Computed values

We ran r2SCAN+rVV10 on Al11O15N (Cm) and found that its magnetic moment per atom is 0.0 Bohr magnetons per atom.

When Ba3NiRuIrO9 (P-3m1) is calculated with r2SCAN, the magnetic moment per atom is 0.1 Bohr magnetons per atom.

When AgVTeO$_6$ (P$\bar{3}$1c, No. 163) is calculated with r2SCAN+U, the magnetic moment per atom is 0.0 Bohr magnetons per atom.

When HfCuSi (Pnma, No. 62) is calculated with r2SCAN, the magnetic moment per atom is 0.0 Bohr magnetons per atom.

When SrCo$_2$V$_2$O$_8$ (I4$_1$cd, No. 110) is calculated with r2SCAN+U, the magnetic moment per atom is 0.0 Bohr magnetons per atom.

When Ni3Si (Pm-3m) is calculated with r2SCAN, the magnetic moment per atom is 0.0 Bohr magnetons per atom.

When Re$_2$Ir$_3$Al (Cmmm, No. 65) is calculated with r2SCAN, the magnetic moment per atom is 0.0 Bohr magnetons per atom.

When Mn$_3$Co$_3$Ga$_2$ (R3m, No. 160) is calculated with r2SCAN, the magnetic moment per atom is 0.8 Bohr magnetons per atom.

When AgTiF$_6$ (P$\bar{1}$, No. 2) is calculated with r2SCAN, the magnetic moment per atom is 0.0 Bohr magnetons per atom.

When HfFe$_3$Co$_8$Ga$_4$ (R$\bar{3}$m, No. 166) is calculated with r2SCAN, the magnetic moment per atom is 1.0 Bohr magnetons per atom.

We ran r2SCAN on NiAs-type FeSb and found that its magnetic moment per atom is 0.0 Bohr magnetons per atom.

When CsPO3 (Pnma) is calculated with HSE06, the magnetic moment per atom is 0.0 Bohr magnetons per atom.

We ran r2SCAN+rVV10 on Ba$_2$TeSe$_2$ (I4/mmm, No. 139) and found that its magnetic moment per atom is 0.0 Bohr magnetons per atom.

When Tl3Bi (P63/mmc) is calculated with r2SCAN+rVV10, the magnetic moment per atom is 0.0 Bohr magnetons per atom.

We ran r2SCAN on Fe$_4$Pt (I4/m, No. 87) and found that its magnetic moment per atom is 2.4 Bohr magnetons per atom.

When Pr$_2$IrSi$_3$ (P6/mmm, No. 191) is calculated with r2SCAN (remark: 4f moments left out), the magnetic moment per atom is 0.0 Bohr magnetons per atom.